Calculated properties

When Pd on Si's site in beta-Si3N4 (P63/m) (charge 0, spin 1, about C1 symmetry, nucleus: Si with 4 N at 1.71 to 1.75 Å, 2.89 Å from the atom with the most spin) is calculated with hybrid DFT (HSE06) (remark: the ground state is unsure; the isotropic part lacks core polarization), the isotropic HFCC of ²⁹Si is 6.51 MHz and the axial component b of the ²⁹Si hyperfine tensor (A∥ = a + 2b) is -0.45 MHz.